Simulation summary

tetragonal Zr₃Cu₂Al (space group P4/mmm, #123) by r2SCAN => net magnetic moment 0.0 μB per atom
CrFe2Rh3 (space group Cmmm) by r2SCAN => net magnetic moment 1.5 μB per atom
FeRh5Zn2 (space group I4/mmm) by r2SCAN => net magnetic moment 0.0 μB per atom
monoclinic Ba₅Bi₂P (space group C2/c, #15) by r2SCAN+rVV10 => net magnetic moment 0.1 μB per atom
tetragonal NiPd₃ (space group P4/mmm, #123) by r2SCAN => net magnetic moment 0.5 μB per atom
Cr3S4 (space group P63/m) by r2SCAN => net magnetic moment 0.0 μB per atom
rhombohedral Ba₂PdGa (space group R3m, #160) by r2SCAN+rVV10 => net magnetic moment 0.2 μB per atom
tetragonal CuMgRhF₆ (space group P4₂nm, #102) by r2SCAN => net magnetic moment 0.0 μB per atom
tetragonal VRu₃Ga₂ (space group P4/mmm, #123) by r2SCAN => net magnetic moment 0.0 μB per atom
monoclinic Ba₂ReF₈ (space group C2/m, #12) by r2SCAN => net magnetic moment 0.0 μB per atom
monoclinic KLiNpCl₅ (space group C2/c, #15) by r2SCAN+rVV10 => net magnetic moment 0.5 μB per atom
monoclinic K₂PaNp₂Se₆ (space group C2/m, #12) by r2SCAN+rVV10 => net magnetic moment 0.0 μB per atom
orthorhombic AmVS₃ (space group Pnma, #62) by r2SCAN => net magnetic moment 1.6 μB per atom
tetragonal CdMnIn₄Se₈ (space group P-4, #81) by r2SCAN+rVV10 => net magnetic moment 0.0 μB per atom
monoclinic Cs₂Cu₂USe₄ (space group C2/m, #12) by r2SCAN+rVV10 => net magnetic moment 0.0 μB per atom
trigonal CsAgNiCl₆ (space group P312, #149) by r2SCAN+U+rVV10 => net magnetic moment 0.0 μB per atom
orthorhombic EuCuScSe₂S (space group Cmcm, #63) by r2SCAN => net magnetic moment 1.2 μB per atom
orthorhombic La₃Fe (space group Cmcm, #63) by r2SCAN => net magnetic moment 0.0 μB per atom
monoclinic MgV₃O₈ (space group P2₁/c, #14) by r2SCAN+U => net magnetic moment 0.1 μB per atom
orthorhombic Ba₂GaAl₃ (space group Pmm2, #25) by r2SCAN => net magnetic moment 0.0 μB per atom
cubic ScWFe₄ (space group F-43m, #216) by r2SCAN => net magnetic moment 1.3 μB per atom
4H-BaMnO₂ by r2SCAN+U => net magnetic moment 0.0 μB per atom
monoclinic MnFePd₃ (space group C2/m, #12) by r2SCAN => net magnetic moment 0.0 μB per atom
tetragonal CaNi₄Au₈ (space group I4/mmm, #139) by r2SCAN => net magnetic moment 0.0 μB per atom